{"compound": "Ge", "system": "Rh_Ge center", "method": "HSE06", "remark": "a charge may not be stable; a further charge may be stable; this method missed its lab check", "highest stable defect charge state [e]": 1}